Computed values

HSE06 ΔSCF on r2SCAN+rVV10 geometries run on uncovered (111) face of Y2O3 in its bixbyite form (remark: its lab check passed, but had no case like this; its calibration, in a metal, may not carry over) finished: Y 3d5/2 binding energy (interior line, about 4 Å deep, referenced to the vacuum level, calibrated to one measured line) = 160.86 eV